DFT results

When rhombohedral MgAlCH (space group R-3m, no. 166) is calculated with hybrid DFT (HSE06), the atomic volume is 10.4 A^3/atom.
When Sr3TiNb4O15 (space group Pc) is calculated with r²SCAN+rVV10, the calculated density is 5.02 g/cm³, the decomposition energy (negative if stable) is 44 meV/atom and the E_coh is 6.71 eV atom⁻¹.
When the (111) surface of cubic TaLiCs2O4 (space group Pm-3n, no. 223) is calculated with DFT (r2SCAN) (remark: perhaps lowered by a distortion), the surface energy is 0.15 J/m^2.
When orthorhombic Hg3Rb2Se2S2 (space group Pbcn, no. 60) (temperature: 300) is calculated with Boltzmann equation in PET-MAD, on a structure that the potential relaxed and DFT didn't, the proportion of lattice thermal conductivity due to interband phonon tunnelling at 300 K (Boltzmann transport, machine-learned interatomic potential) is 37.04 %, the four-phonon scattering fraction for heat-carrying phonons at 300 K (BTE, MLIP) is 18.1 %, the MLIP-BTE mean free path Λ50 at 50% thermal conductivity accumulation at 300 K is 8.8 nm, the a-axis lattice thermal conductivity at 300 K (BTE, machine-learned potential) is 0.45 W/m-K, the lattice contribution to the thermal conductivity along b at 300 K (Boltzmann transport, ML interatomic potential) is 0.41 W/m-K and the c-axis κ_lat at 300 K from Boltzmann transport with a machine-learned force field is 0.32 W/m-K.